Simulation summary

compound & symmetry & case & theory & theoretical band gap [eV] \\
\hline
Sr2Rh3Zn & R-3m & on the lattice of La2Rh3Zn & PBEsol+DMFT & 0.00 \\